r2SCAN+rVV10 predicts that Cs4Ce3YS8 [R-3m] has a Vzz(Y) of 2.27 ×10²¹ V/m² and a ηQ(Y) of 0.00.

r2SCAN predicts that SrSiP2 [#122] has a Vzz(P) of 5.78 ×10²¹ V/m² and a ηQ(P) of 0.53.

r2SCAN+rVV10 gives CsCuZnSe2 [#67] a Vzz(Se) of 4.83 ×10²¹ V/m² and a ηQ(Se) of 0.38.

r2SCAN predicts that Sr2LaWN4 [#31] has a Vzz(Sr) of 4.27 ×10²¹ V/m², a ηQ(Sr) of 0.82, an absolute value of eQV_zz/h at the strontium nucleus of 31.5 MHz, a position of the highest-frequency peak in the strontium NQR spectrum of 4.95 MHz, a Vzz(La) of 9.53 ×10²¹ V/m² and a ηQ(La) of 0.42.

r2SCAN+U gives CaNiRhO4 [C2/c] a Vzz(Ca) of 5.18 ×10²¹ V/m², a ηQ(Ca) of 0.11, an absolute value of eQV_zz/h at the calcium nucleus of 5.11 MHz, a position of the highest-frequency peak in the calcium NQR spectrum of 1.09 MHz, a Vzz(Ni) of 6.16 ×10²¹ V/m² and a ηQ(Ni) of 0.74.

r2SCAN gives Ag2InGa2 [#194] a Vzz(Ga) of -3.01 ×10²¹ V/m², a ηQ(Ga) of 0.00, an absolute value of eQV_zz/h at the gallium nucleus of 12.4 MHz and a position of the highest-frequency peak in the gallium NQR spectrum of 6.22 MHz.

r2SCAN gives Cs3KCd2Pb2 [Pm] a Vzz(K) of 0.62 ×10²¹ V/m², a ηQ(K) of 0.98, an absolute value of eQV_zz/h at the potassium nucleus of 0.910 MHz, a position of the highest-frequency peak in the potassium NQR spectrum of 0.522 MHz, a Vzz(Cd) of -22.7 ×10²¹ V/m² and a ηQ(Cd) of 0.27.

r2SCAN+rVV10 gives CsK2Ag3P2 [#166] a Vzz(Cs) of -4.33 ×10²¹ V/m², a ηQ(Cs) of 0.00, an absolute value of eQV_zz/h at the cesium nucleus of 0.359 MHz, a position of the highest-frequency peak in the cesium NQR spectrum of 0.077 MHz, a Vzz(K) of 0.36 ×10²¹ V/m² and a ηQ(K) of 0.00.

r2SCAN predicts that NaPbRhF6 [#102] has a Vzz(Na) of 0.40 ×10²¹ V/m², a ηQ(Na) of 0.54, an absolute value of eQV_zz/h at the sodium nucleus of 1.01 MHz, a position of the highest-frequency peak in the sodium NQR spectrum of 0.530 MHz, a Vzz(Pb) of 8.30 ×10²¹ V/m² and a ηQ(Pb) of 0.18.

r2SCAN gives Zr4Rh12P [#229] a Vzz(Zr) of 0.83 ×10²¹ V/m², a ηQ(Zr) of 0.00, an absolute value of eQV_zz/h at the zirconium nucleus of 3.53 MHz, a position of the highest-frequency peak in the zirconium NQR spectrum of 1.06 MHz and a Vzz(P) of 0.00 ×10²¹ V/m².

r2SCAN predicts that Sc5ZrNi6 [#65] has a Vzz(Zr) of -0.43 ×10²¹ V/m², a ηQ(Zr) of 0.72, an absolute value of eQV_zz/h at the zirconium nucleus of 1.83 MHz and a position of the highest-frequency peak in the zirconium NQR spectrum of 0.507 MHz.

r2SCAN gives YZn11Al [#12] a Vzz(Y) of 1.02 ×10²¹ V/m², a ηQ(Y) of 0.17, a Vzz(Al) of -0.62 ×10²¹ V/m², a ηQ(Al) of 0.54, an absolute value of eQV_zz/h at the aluminum nucleus of 2.18 MHz and a position of the highest-frequency peak in the aluminum NQR spectrum of 0.624 MHz.

r2SCAN predicts that MgIrPt2 [#65] has a Vzz(Mg) of 1.13 ×10²¹ V/m², a ηQ(Mg) of 0.19, an absolute value of eQV_zz/h at the magnesium nucleus of 5.42 MHz and a position of the highest-frequency peak in the magnesium NQR spectrum of 1.61 MHz.

r2SCAN predicts that La4CoNi3 [#25] has a Vzz(Co) of 5.43 ×10²¹ V/m², a ηQ(Co) of 0.22, an absolute value of eQV_zz/h at the cobalt nucleus of 55.1 MHz and a position of the highest-frequency peak in the cobalt NQR spectrum of 11.8 MHz.

r2SCAN gives Sc4SnBiN2 [#187] a Vzz(Sn) of -37.4 ×10²¹ V/m², a ηQ(Sn) of 0.00, a Vzz(Bi) of -66.9 ×10²¹ V/m², a ηQ(Bi) of 0.00, an absolute value of eQV_zz/h at the bismuth nucleus of 683 MHz and a position of the highest-frequency peak in the bismuth NQR spectrum of 114 MHz.

r2SCAN predicts that Hf2Ni3Cu2 [#12] has a Vzz(Hf) of -10.8 ×10²¹ V/m², a ηQ(Hf) of 0.60, an absolute value of eQV_zz/h at the hafnium nucleus of 878 MHz, a position of the highest-frequency peak in the hafnium NQR spectrum of 181 MHz, a Vzz(Cu) of -2.39 ×10²¹ V/m² and a ηQ(Cu) of 0.43.

r2SCAN predicts that TiPt2Zn2 [#65] has a Vzz(Ti) of 1.17 ×10²¹ V/m², a ηQ(Ti) of 0.81, an absolute value of eQV_zz/h at the titanium nucleus of 6.98 MHz, a position of the highest-frequency peak in the titanium NQR spectrum of 1.39 MHz, a Vzz(Zn) of -2.67 ×10²¹ V/m² and a ηQ(Zn) of 0.50.

r2SCAN predicts that Na3Tm2ScS6 [#12] has a Vzz(Sc) of 0.187 ×10²¹ V/m², a ηQ(Sc) of 0.72, an absolute value of eQV_zz/h at the scandium nucleus of 0.995 MHz and a position of the highest-frequency peak in the scandium NQR spectrum of 0.202 MHz.

r2SCAN predicts that SrMg9In3 [C2/m] has a Vzz(Sr) of -2.08 ×10²¹ V/m², a ηQ(Sr) of 0.18, an absolute value of eQV_zz/h at the strontium nucleus of 15.3 MHz and a position of the highest-frequency peak in the strontium NQR spectrum of 2.55 MHz.

r2SCAN predicts that CaScPt2Ga4 [#38] has a Vzz(Ca) of -2.64 ×10²¹ V/m², a ηQ(Ca) of 0.99, an absolute value of eQV_zz/h at the calcium nucleus of 2.61 MHz, a position of the highest-frequency peak in the calcium NQR spectrum of 0.500 MHz, a Vzz(Sc) of 3.09 ×10²¹ V/m² and a ηQ(Sc) of 0.94.

r2SCAN predicts that Ag3HfBr2F6 [#12] has a Vzz(Hf) of 12.6 ×10²¹ V/m², a ηQ(Hf) of 0.23, an absolute value of eQV_zz/h at the hafnium nucleus of 1029 MHz, a position of the highest-frequency peak in the hafnium NQR spectrum of 219 MHz, a Vzz(Br) of 24.8 ×10²¹ V/m² and a ηQ(Br) of 0.42.

r2SCAN predicts that KMgAlH6 [P312] has a Vzz(K) of -1.98 ×10²¹ V/m², a ηQ(K) of 0.00, an absolute value of eQV_zz/h at the potassium nucleus of 2.88 MHz, a position of the highest-frequency peak in the potassium NQR spectrum of 1.44 MHz, a Vzz(Mg) of 0.53 ×10²¹ V/m² and a ηQ(Mg) of 0.00.

r2SCAN predicts that Ti8MoSi2 [#12] has a Vzz(Mo) of -12.6 ×10²¹ V/m², a ηQ(Mo) of 0.19, an absolute value of eQV_zz/h at the molybdenum nucleus of 6.70 MHz, a position of the highest-frequency peak in the molybdenum NQR spectrum of 2.00 MHz, a Vzz(Si) of 1.74 ×10²¹ V/m² and a ηQ(Si) of 0.50.

r2SCAN+rVV10 gives Rb2TlMg2Br7 [#139] a Vzz(Rb) of -1.13 ×10²¹ V/m², a ηQ(Rb) of 0.00, an absolute value of eQV_zz/h at the rubidium nucleus of 3.66 MHz, a position of the highest-frequency peak in the rubidium NQR spectrum of 1.83 MHz, a Vzz(Tl) of 0.53 ×10²¹ V/m² and a ηQ(Tl) of 0.00.